First-principles data

1. CaMgAuIn (010) in Cmc2₁, 10.4 Å thick film: DFT (LDA) workfunction 2.3 eV
2. SrCaTi2O6 in I-42m, (100) surface, 8.1 Å film: DFT-PBEsol surface energy γ 1.1 J/m^2
3. RbLaTl₂I₆ in R3: DFT-r2SCAN a-axis length 8.792 Å, c 22.83 Å
4. ordered PtS₀.₅Se₁.₅, 2D slab: HISS computed maximum bandgap in the neighbourhood of the Fermi energy 2.323 eV, computed electronic gap between occupied and empty levels 2.323 eV